Simulation summary

Crystal; Case; Functional; Electron affinity [eV]
orthorhombic MgGeN2; (100) slab, d_slab = 8.2 Å; PBEsol; 3.5